Calculations on the (11-20) CrAgS₂ surface (R3m) (6.9 Å film) with DFT-PBEsol yield a VBM depth below vacuum of 4.8 eV.
Calculations on ZnMn₃S₄ (Pm-3m) with DFT (LDA) yield an E_f of -0.4 eV per atom.
With WC, we obtain for a (001)-oriented film of Na₃PS₄ (about 14 Å thick (on the ordered crystal's own axes), with Te for the outermost S) a conduction band minimum below the vacuum level of 4.0 eV.
With DFT-PBE, we obtain for the (010) surface of Ga3AlAs4 (Cm) (6.1 Å film) a conduction band minimum below the vacuum level of 4.4 eV.
Calculations on Nb₂MoTaHfC₅ (Imm2) with PW91 (remark: doubtful: the cell and its end members may not have kept one structure) yield an energy relative to the composition-weighted average of HfTa₂Nb₂C₅ and HfMo₂Nb₂C₅ in their Imm2 forms of -2.380 meV atom⁻¹.
With DFT-PBE, we obtain for zinc-blende GaAs an E_f of -0.4 eV per atom. In the lab, it shows a formation enthalpy of -17 kcal/mol (298 K).
Calculations on PtCoSi₂ (Pmc2₁) with DFT-r2SCAN yield a DOS within ~0.2 eV of EF of 0.195 states/eV per atom.
Calculations on a (001)-oriented film of AlCuCo₂ (about 8 Å thick (on the ordered crystal's own axes), with Zn for the outermost Al) with DFT-r2SCAN yield a vacuum work function of 4.7 eV.
Calculations on a nanosheet of PbBr₂ (Cmce) (4 layers) with DFT-HSE06 yield a conduction band minimum below the vacuum level of 4.0 eV.
Calculations on the (11-20) Al₃GaAs₄ surface (P-3m1) (3.7 Å film) with DFT-PBEsol yield an average distance from each atom to its closest neighbor of 2.570 Å, a slab thickness between the outermost nuclei of 2.652 Å and a separation of the closest pair of atoms of 2.563 Å.
With MACE-MPA-0 (machine-learned potential), we obtain for a nanosheet of FePS₃ an E_f of -0.2 eV per atom.
With PET-OMAD-S (machine-learned potential), we obtain for TaSi₅C₆ (P3m1) a modulus of rigidity (Hill average) of 105.4 GPa, a Young's modulus (Voigt–Reuss–Hill average) of 270.7 GPa, an elastic stiffness coefficient c11 of 418.4 GPa, an elastic stiffness coefficient c12 of 101.9 GPa, an elastic stiffness coefficient c13 of 93.79 GPa and an elastic stiffness coefficient c33 of 465.5 GPa.
Calculations on the (11-20) GaZnPS surface (R3m) (5.7 Å film) with DFT-PBEsol yield a conduction band minimum below the vacuum level of 4.6 eV.
With DFT-PBE, we obtain for the (110) surface of AgPdAl2 (Fm-3m) (6.6 Å film) a DOS within ~0.2 eV of EF of 0.382 states/eV per atom.
Calculations on the (001) TiZrO₄ surface (P2₁) (10.3 Å film) with SevenNet-0 (machine-learned potential) yield a γ_surf of 2.0 J/m^2.
Calculations on BiSbSe₂Te (R3m) with PET-OMAD-S+D3(BJ) (machine-learned potential) yield an atomic volume of 27 Å³ per atom.